Computed values

r2SCAN ΔSCF on r2SCAN+rVV10 geometries predicts that an O atom (bonded to 2 Si of the surface; one of 2 alike) of reacted O2 (split into 2 × O (on Si)) on Si0.5Ge0.5(100)-(2×1), with one Cl on each dimer atom (coverage 0.82 per nm²) (remark: not checked against measurements; one random arrangement of the alloy; other products may be lower) has a core-level O 1s binding-energy shift (relative to O bonded to 2 H in gaseous H2O) of -2.74 eV, an initial-state part of the O 1s shift (relative to O bonded to 2 H in gaseous H2O) of 1.42 eV and a final-state (screening) part of the O 1s shift (relative to O bonded to 2 H in gaseous H2O) of -4.16 eV.
LAK ΔSCF on r2SCAN geometries predicts that an O atom (of a hydroxyl; neighbours Zn at 2.06 Å (which has 4 O), Zn at 2.18 Å (4 O), In at 2.35 Å (6 O); H at 0.969 Å; 0.97 Å from the defect) at an O vacancy holding two H (charge +2; as one H on metal and a hydroxyl; the missing O was bonded to 3 In and 1 Zn; nearest metals In at 2.1 Å, In at 2.3 Å, Zn at 2.3 Å, In at 2.6 Å and Ga at 3.3 Å) in a-InGaZnO (In:Ga:Zn = 4:1:1) (remark: a learned potential made the glass; without the cell's charged background, about 0.2 eV higher per unit of positive charge) has a core-level O 1s binding-energy shift (relative to its element's mean in the defect-free film) of 2.11 eV.
HSE06 ΔSCF on r2SCAN geometries gives a defect pair of O-site N and Al-site Mg in alpha-Al₂O₃ (space group R3̄c, rhombohedral) (charge +2, atom: O with 1 N at 1.50 Å, 2 Al at 1.91 to 2.01 Å and 1 Mg at 2.07 Å, 1.5 Å from the defect) (remark: such values missed their lab check) a core-level O 1s binding-energy shift (relative to the perfect crystal) of 3.07 eV.
HSE06 ΔSCF on r2SCAN geometries gives a defect pair of a Ti vacancy and O-site F in tetragonal SrTiO₃ (space group I4/mcm, tetragonal) (charge -3, on the O site with 2 Ti at 1.96 Å and 4 Sr at 2.67 to 2.85 Å, atom: O with 1 Ti at 1.78 Å and 4 Sr at 2.51 to 2.78 Å, 2.1 Å from the defect) (remark: such values missed their lab check) a core-level O 1s binding-energy shift (relative to the same site in the perfect crystal) of -0.55 eV and a core-level O 1s binding-energy shift (relative to the mean over O's sites in the perfect crystal) of -0.56 eV.
HSE06 ΔSCF gives an O atom (bonded to 2 Si at 1.64 to 1.68 Å with an angle of 135°; 3.0 Å from the defect's centre; 0.4 Å into the Si from the interface) at a Si vacancy (charge -1; spin moment 1 μB; 2.1 Å into the Si from the interface) in a stack of (001)Si/SiO₂ structure at 1.5% equibiaxial compressive strain (remark: atoms' shifts narrowly missed their lab check; one small model of the interface; the mean of any spin-split line) a core-level O 1s binding-energy shift (relative to the same atom without the defect) of -0.75 eV.
r2SCAN ΔSCF gives an O atom (neighbours In at 2.14 Å (which has 6 O), In at 2.14 Å (5 O), Zn at 2.15 Å (5 O), In at 2.25 Å (6 O)) in amorphous In-Zn oxide (In:Zn = 5:1) (defect-free, quenched sample 6) (remark: not checked against measurements; a learned potential made the glass) a core-level O 1s binding-energy shift (relative to its element's mean in the defect-free film) of 0.01 eV.
r2SCAN ΔSCF on r2SCAN+rVV10 geometries gives an O atom (bonded to O, and to Ge of the surface; one of 2 alike) of intact adsorbed O3 on clean Ge(100)-p(2×2) surface with asymmetric dimers (areal coverage of 0.78 per square nanometer) (remark: not checked against measurements; at best metastable, as a reacted form is lower; less sure, as electrons probably drifted into a level that the hole pulls down) a core-level O 1s binding-energy shift (relative to O bonded to O in gaseous O3) of -5.70 eV and a final-state (screening) part of the O 1s shift (relative to O bonded to O in gaseous O3) of -3.68 eV.
r2SCAN ΔSCF on HSE06 geometries predicts that an O atom (bonded to 2 Si at 1.61 Å with an angle of 164°; 2.0 Å from the defect's centre; 4.1 Å into the amorphous SiO2 from the interface) at an O vacancy (charge 0; 4.4 Å into the amorphous SiO2 from the interface) in a stack of SiO2 on 4H-SiC(11-20) (remark: atoms' shifts narrowly missed their lab check; one small model of the interface) has a core-level O 1s binding-energy shift (relative to the mean line inside the amorphous SiO2 without the defect) of -0.15 eV.
HSE06 ΔSCF gives an O atom (bonded to 1 H at 1.01 Å, 1 Al at 1.84 Å and 1 Hf at 2.09 Å; bonded to the added H; 0.4 Å into the amorphous HfO2 from the interface) at interstitial H (charge +1; 0.6 Å into the amorphous HfO2 from the interface) in a stack of non-crystalline HfO₂ layer over a non-crystalline Al₂O₃ underlayer (remark: atoms' shifts narrowly missed their lab check; one small model of the interface; includes a wider rearrangement of the stack) a core-level O 1s binding-energy shift (relative to the same atom without the defect) of 1.96 eV.
r2SCAN ΔSCF gives an O atom (neighbours Ga at 1.78 Å (which has 4 O), Ga at 1.83 Å (6 O); 3.28 Å from the defect) at an O vacancy holding one H (charge +1; as H on metal; the missing O was bonded to 3 Ga; nearest metals Ga at 1.6 Å, Ga at 1.9 Å, Ga at 3.0 Å, Ga at 3.2 Å and Ga at 3.6 Å) in Ga-Zn-O in the amorphous phase (Ga:Zn at. ratio 5:1) (remark: not checked against measurements; a learned potential made the glass; includes a lasting rearrangement of the glass; without the cell's charged background, about 0.2 eV higher per unit of positive charge) a core-level O 1s binding-energy shift (relative to its element's mean in the defect-free film) of -1.25 eV.
PBEsol ΔSCF on r2SCAN+rVV10 geometries gives an O atom (in C2H3O2; bonded to C, and to In of the surface; accepting an H bond from O) of reacted acetic acid (split into C2H3O2 (on In) and H (on O)) on hydroxylated bixbyite In₂O₃(111) surface with 3.4 bridging OH groups per nm² (areal coverage of 0.56 per square nanometer) (remark: not checked against measurements; other products may be lower) a core-level O 1s binding-energy shift (relative to O bonded to C in gaseous AcOH) of -1.85 eV.
HSE06 ΔSCF on r2SCAN+rVV10 geometries gives an O atom (bonded to H and C, and to La of the surface; donating an H bond to O) of intact adsorbed acetylacetone (enol) on bare hexagonal La2O3(0001) (coverage 0.83 per nm²) (remark: not checked against measurements; at best metastable, as a reacted form is lower; a little less sure, as it converged slowly) a core-level O 1s binding-energy shift (relative to O bonded to H and C in gaseous Hacac) of -1.95 eV.
r2SCAN ΔSCF on HSE06 geometries predicts that an O atom (bonded to 1 Si at 1.56 Å and 1 Al at 1.73 Å with an angle of 163°; 3.3 Å from the defect's centre; 2.7 Å into the amorphous Al2SiO5 from the interface at the Ga face (0001) of GaN) at a Ga dangling bond (backed by three N) with added F (charge 0; 0.2 Å into the GaN from the interface at the Ga face (0001) of GaN) in a stack of Al₂SiO₅ on (0001)-oriented GaN (remark: atoms' shifts narrowly missed their lab check; one small model of the interface) has a core-level O 1s binding-energy shift (relative to the same atom without the defect) of -0.23 eV.
r2SCAN ΔSCF gives an O atom (neighbours Ga at 1.80 Å (which has 4 O), Ga at 1.85 Å (4 O), In at 2.39 Å (6 O)) in amorphous In-Ga oxide (In:Ga = 1:2) (defect-free, quenched sample 6) (remark: not checked against measurements; a learned potential made the glass) a core-level O 1s binding-energy shift (relative to its element's mean in the defect-free film) of 0.13 eV.
r2SCAN ΔSCF on r2SCAN+rVV10 geometries predicts that an O atom (bonded to H and C, and to Ga of the surface; donating an H bond to O) of intact adsorbed iPrOH on bare (010) β-Ga₂O₃ (areal coverage of 0.73 per square nanometer) (remark: not checked against measurements; the surface is metastable, as it has a lower form) has a core-level O 1s binding-energy shift (relative to O bonded to H and C in gaseous iPrOH) of 0.13 eV, an initial-state part of the O 1s shift (relative to O bonded to H and C in gaseous iPrOH) of 2.19 eV and a final-state (screening) part of the O 1s shift (relative to O bonded to H and C in gaseous iPrOH) of -2.06 eV.
HSE06 ΔSCF on r2SCAN+rVV10 geometries predicts that an O atom (in Cl2HO3Si; bonded to H and O; accepting an H bond from O, donating an H bond to O) of the adsorbed product of the step O-SiHCl2* + O3 → O-SiCl2(OOOH)* (earlier: SiHCl3 binds at O-H and loses Cl as HCl) on SiO₂(101) (α-cristobalite, single SiOH: 4.9 nm⁻²) (areal coverage of 0.61 per square nanometer) (remark: not checked against measurements; the product may have lower forms; less sure, as electrons probably drifted into a level that the hole pulls down) has a core-level O 1s binding-energy shift (relative to O bonded to O in gaseous O3) of -1.93 eV.
HSE06 ΔSCF predicts that an O atom (bonded to 4 In at 2.16 to 2.27 Å; 2.8 Å from the defect's centre; 4.8 Å into the amorphous In2O3 from the interface) at an O vacancy with added 2 F (charge 0; 5.5 Å into the amorphous In2O3 from the interface) in a stack of non-crystalline HfO₂ layer over a non-crystalline In₂O₃ underlayer (remark: atoms' shifts narrowly missed their lab check; one small model of the interface; includes a wider rearrangement of the stack) has a core-level O 1s binding-energy shift (relative to the mean line inside the amorphous In2O3 without the defect) of 0.62 eV.
HSE06 ΔSCF predicts that an O atom (bonded to 1 H at 0.97 Å and 2 Si at 1.71 to 1.76 Å; bonded to the added H; 2.4 Å into the amorphous SiO2 from the interface) at interstitial H (charge +1; 3.3 Å into the amorphous SiO2 from the interface) in a stack of monoclinic HfO₂(001) film on an amorphous SiO₂ substrate (remark: atoms' shifts narrowly missed their lab check; one small model of the interface; includes this model's interface dipole) has a core-level O 1s binding-energy shift (relative to the mean line inside the monoclinic HfO2 without the defect) of 5.56 eV.
PBEsol ΔSCF on r2SCAN+rVV10 geometries gives an O atom (bonded to C and Hf; accepting an H bond from N; one of 4 alike) of intact adsorbed Hf(OMe)4 on NH-terminated TiN(111) (1 ML of NH on the sites of the next N layer) (areal coverage of 1.08 per square nanometer) (remark: not checked against measurements; an idealized termination; the hole is probably overscreened in this small cell) a core-level O 1s binding-energy shift (relative to O bonded to C and Hf in gaseous Hf(OMe)4, after adding the adsorbate-free surface's work function) of -3.67 eV.
PBEsol ΔSCF on r2SCAN+rVV10 geometries predicts that an O atom (bonded to H and C, and to Ru of the surface) of intact adsorbed phenol on clean RuAl(110) (areal coverage of 1.00 per square nanometer) (remark: not checked against measurements) has a core-level O 1s binding-energy shift (relative to O bonded to H and C in gaseous phenol, after adding the adsorbate-free surface's work function) of -1.12 eV.
r2SCAN ΔSCF gives an O atom (neighbours Ga at 1.84 Å (which has 4 O), Zn at 2.00 Å (5 O), Zn at 2.05 Å (4 O), Ga at 2.14 Å (5 O)) in amorphous In-Ga-Zn oxide (In:Ga:Zn = 2:1:3) (defect-free, quenched sample 7) (remark: not checked against measurements; a learned potential made the glass) a core-level O 1s binding-energy shift (relative to its element's mean in the defect-free film) of -0.44 eV.
r2SCAN ΔSCF gives an O atom (neighbours Zn at 1.89 Å (which has 4 O), Ga at 1.95 Å (5 O), In at 2.14 Å (5 O); 2.35 Å from the defect) at interstitial H (charge -1; as H on metal; nearest metals Zn at 1.6 Å, In at 2.0 Å, Zn at 2.4 Å, Zn at 2.6 Å and Zn at 3.2 Å) in a-InGaZnO (In:Ga:Zn = 5:1:6) (remark: not checked against measurements; a learned potential made the glass; usually not the lowest form at this charge; includes a lasting rearrangement of the glass; without the cell's charged background, about 0.2 eV higher per unit of positive charge) a core-level O 1s binding-energy shift (relative to its element's mean in the defect-free film) of -0.65 eV.
LAK ΔSCF on r2SCAN geometries gives an O atom (neighbours Zn at 1.83 Å (which has 3 O), Zn at 1.90 Å (4 O), Zn at 1.98 Å (4 O); 2.98 Å from the defect) at an O vacancy (charge +2; the missing O was bonded to 4 Zn; nearest metals Zn at 1.9 Å, Zn at 2.1 Å, Zn at 2.4 Å, Zn at 3.0 Å and Zn at 3.3 Å) in amorphous Ga-Zn oxide (Ga:Zn = 1:2) (remark: not checked against measurements; a learned potential made the glass; without the cell's charged background, about 0.2 eV higher per unit of positive charge) a core-level O 1s binding-energy shift (relative to its element's mean in the defect-free film) of -0.75 eV.
r2SCAN ΔSCF on HSE06+D3(BJ) geometries predicts that an O atom (bonded to 2 Hf at 1.97 to 1.98 Å with an angle of 102°; 0.0 Å from the defect's centre; 1.2 Å into the amorphous HfO2 from the interface) at an O dangling bond (backed by two Hf) (charge -1; 1.2 Å into the amorphous HfO2 from the interface) in a stack of amorphous HfO2 on monolayer WS2 (remark: atoms' shifts narrowly missed their lab check; one small model of the interface) has a core-level O 1s binding-energy shift (relative to the same atom without the defect) of -2.64 eV.
HSE06 ΔSCF on r2SCAN+rVV10 geometries gives an O atom (in C5HF6O2; bonded to C, and to Sn of the surface; one of 2 alike) of reacted hexafluoroacetylacetone (enol) (split into C5HF6O2 (on Sn) and H (on O)) on bare rutile SnO2(110) (coverage 0.78 per nm²) (remark: not checked against measurements; other products may be lower) a core-level O 1s binding-energy shift (relative to O bonded to C in gaseous Hhfac) of -0.61 eV.
HSE06 ΔSCF on r2SCAN geometries gives an O atom (neighbours In at 2.06 Å (which has 5 O), In at 2.14 Å (5 O), In at 2.14 Å (5 O)) in amorphous In-Ga oxide (In:Ga = 3:1) (defect-free, quenched sample 8) (remark: not checked against measurements; a learned potential made the glass) a core-level O 1s binding-energy shift (relative to its element's mean in the defect-free film) of -0.36 eV.
r2SCAN ΔSCF predicts that an O atom (neighbours In at 2.09 Å (which has 6 O), In at 2.10 Å (5 O), In at 2.22 Å (5 O); 2.62 Å from the defect) at an O vacancy holding one H (charge -1; as H on metal; the missing O was bonded to 3 In and 1 Zn; nearest metals In at 2.0 Å, In at 2.0 Å, Zn at 2.3 Å, In at 2.7 Å and Zn at 3.2 Å) in a-InGaZnO (In:Ga:Zn = 4:2:3) (remark: not checked against measurements; a learned potential made the glass; it may ionize in a larger cell; metals trap two of the electrons, and in HSE06 such forms are almost never as stable as charge +1; without the cell's charged background, about 0.2 eV higher per unit of positive charge) has a core-level O 1s binding-energy shift (relative to its element's mean in the defect-free film) of -1.25 eV.
r2SCAN ΔSCF gives an O atom (neighbours Ga at 2.11 Å (which has 6 O), In at 2.12 Å (5 O), In at 2.18 Å (5 O), In at 2.31 Å (4 O); 3.44 Å from the defect) at an O vacancy holding one H (charge -1; as H on metal; the missing O was bonded to 2 In and 1 Ga; nearest metals In at 1.6 Å, Ga at 1.8 Å, In at 2.2 Å, In at 3.5 Å and In at 3.5 Å) in In-Ga-O in the amorphous phase (In:Ga at. ratio 2:1) (remark: not checked against measurements; a learned potential made the glass; it may ionize in a larger cell; metals trap two of the electrons, and in HSE06 such forms are almost never as stable as charge +1; without the cell's charged background, about 0.2 eV higher per unit of positive charge) a core-level O 1s binding-energy shift (relative to its element's mean in the defect-free film) of -0.27 eV.
HSE06 ΔSCF gives an O atom (bonded to 1 Si at 1.69 Å and 2 Hf at 2.13 to 2.19 Å; 5.4 Å from the defect's centre; 3.1 Å into the amorphous HfSiO4 from the interface) at an O vacancy (charge 0; 2.8 Å into the amorphous HfSiO4 from the interface) in a stack of HfSiO₄ film on the Si(001) substrate (remark: atoms' shifts narrowly missed their lab check; one small model of the interface; includes a wider rearrangement of the stack; atoms move off their sites) a core-level O 1s binding-energy shift (relative to the same atom without the defect) of 1.13 eV.
r2SCAN ΔSCF predicts that an O atom (neighbours Ga at 1.85 Å (which has 4 O), Zn at 1.92 Å (4 O), In at 2.06 Å (4 O); 3.04 Å from the defect) at an O vacancy holding one H (charge +1; as H on metal; the missing O was bonded to 1 In, 1 Ga and 1 Zn; nearest metals Zn at 2.0 Å, Ga at 2.0 Å, In at 2.9 Å, Ga at 3.1 Å and Ga at 3.2 Å) in a-InGaZnO (In:Ga:Zn = 1:2:1) (remark: not checked against measurements; a learned potential made the glass; without the cell's charged background, about 0.2 eV higher per unit of positive charge) has a core-level O 1s binding-energy shift (relative to its element's mean in the defect-free film) of 0.62 eV.
r2SCAN ΔSCF predicts that an added O atom (bonded to 4 Ta at 2.02 to 2.12 Å; 3.4 Å into the electrode from the electrode's outer plane) at interstitial O (3.4 Å into the electrode from the electrode's outer plane) in a stack of TaN(001)/m-HfO₂(001)/TaN(001) stack (remark: atoms' shifts narrowly missed their lab check; one small model of the interface; the stack has a lower, rebuilt form; includes a wider rearrangement of the stack; the shift's zero is unsure by a few tenths of an eV; includes this model's interface dipole) has a core-level O 1s binding-energy shift (relative to the mean line 3 to 5.5 Å from the metal in the monoclinic HfO2(001) without the defect) of -0.36 eV.
r2SCAN ΔSCF gives an O atom (neighbours Ga at 1.83 Å (which has 4 O), In at 2.10 Å (6 O), In at 2.13 Å (6 O); 2.52 Å from the defect) at interstitial H (charge -1; as H on metal; nearest metals Ga at 1.7 Å, Zn at 1.7 Å, Ga at 2.4 Å, In at 2.9 Å and In at 2.9 Å) in a-InGaZnO (In:Ga:Zn = 3:2:1) (remark: not checked against measurements; a learned potential made the glass; usually not the lowest form at this charge; without the cell's charged background, about 0.2 eV higher per unit of positive charge) a core-level O 1s binding-energy shift (relative to its element's mean in the defect-free film) of -0.14 eV.